crystal & theory & remark & formation energy [eV/atom] \\
\hline
antiperovskite Mn3HgN & MS2 & not the ground state & -0.24 \\